| formula | system | method | remark | calculated mean energy of the majority-spin Pb s level in the gap above the valence band edge [eV] | calculated bottom of the Pb s in-gap level in the majority-spin channel, referenced to the valence band maximum [eV] | calculated top of the majority-spin Pb s level in the gap above the valence band edge [eV] | filling of the majority-spin Pb s level in the gap [%] | share on Pb of the majority-spin Pb s level in the gap [%] |
|---|---|---|---|---|---|---|---|---|
| AlN:Pb (P63mc, [Pb] = 1.3×10²¹ cm⁻³, 2.78% of Al sites) | periodic array of neutral dopants, at the undoped r2SCAN lattice, no spin-orbit coupling | r2SCAN | not checked against measurements | 2.67 | 2.50 | 2.76 | 100 | 34 |